Calculated properties

[HSE06] hexagonal La2O3 (P-3m1), Al on La's site, charge -1, spin 1/2, about Cs symmetry, nucleus: La with 7 O at 2.32 to 2.73 Å, 3.86 Å from the atom with the most spin, mean of 2 alike (remark: hardly checked against measurements for such a metal; the cell is far too small for this state; the orbital term is left out, and may be large; the isotropic part lacks core polarization): ¹³⁹La Fermi contact hyperfine coupling = 20.7 MHz, ¹³⁹La dipolar hyperfine term A_dip (A∥ = A_iso + 2A_dip) = -0.35 MHz